We ran TASK on monoclinic Na4Y2ScInS8 (C2/m, #12) (under biaxial strain of +3% in the (100) plane) and found that its median energy of optical excitations is 7.377 eV. When triclinic Hg3GeO4 (P1, #1) (under biaxial strain of -1.5% in the (100) plane) is calculated with HSE06+D3(BJ), the calculated direct band gap is 3.161 eV. When orthorhombic MgSnCSe (Amm2, #38) is calculated with DFT-PBEsol, the E_f is 0.1 eV atom⁻¹. We ran DFT-r2SCAN on Mg4GaSn5 (P4/mmm) (+1% uniaxial strain along [110]) and found that its calculated electronic band gap is 0.0 eV. We ran DFT-HSE06 on orthorhombic Cd7Cu (Cmmm, #65) and found that its calculated electronic band gap is 0.0 eV. We ran DFT-r2SCAN on rhombohedral CO2 (R-3c, #167) (remark: doubtful: it includes the strain energy of another functional's geometry) and found that its E_f is -1.4 eV atom⁻¹. When cubic Tl3SbBr6 (Fm-3m, #225) is calculated with DFT-PBEsol, the average volume per atom is 38 Å^3/atom. When K2ScTlI6 (R3) is calculated with PET-MAD-S 1.6+D3(BJ) (machine-learned potential), the E_f is -1.6 eV atom⁻¹.